Calculated properties

melt-quenched amorphous InGaZnO4 (quench rate 270 K/ps), O atom (bonded to 3 In; 3.35 Å from the defect) at an O vacancy (charge +2; the missing O was bonded to 1 In and 2 Zn; nearest metals Zn at 2.6 Å, Zn at 2.7 Å, In at 3.1 Å, Zn at 3.5 Å and Ga at 3.6 Å) | LAK on r2SCAN geometries (remark: such values missed their lab check; a learned potential made the glass; includes a lasting rearrangement of the glass) | oxygen-17 quadrupolar coupling C_Q: 5.11 MHz